rhombohedral BiLi2CsBr6 (#148), Bi-site Ge, 1 out of 4; GGA-PBEsol; calculated largest energy gap near the Fermi level: 2.268 eV; calculated energy gap between occupied and unoccupied states: 0.129 eV
rhombohedral SnSb2Te4 (#166), Sb-site Cd, 1 out of 8; r2SCAN+rVV10; calculated largest energy gap near the Fermi level: 0.558 eV; calculated energy gap between occupied and unoccupied states: 0.000 eV